Simulation summary

Crystal, Space group, System, Method, Result
PbVS3, Cmc21, spins alternating (001) planes, LDA, magnetic moment 0.00 μ_B/atom
AuCoTi2, "P4/mmm, no. 123", -, optB88-vdW, formation energy from the elements -0.39 eV/atom
InPt2, "P6_3/mmc, no. 194", -, HSE06, DOS within ~0.2 eV of E_F 0.204 states/eV per atom
BiAg6SbTe4Se4, "P1, no. 1", -, r²SCAN, formation energy from the elements -0.09 eV/atom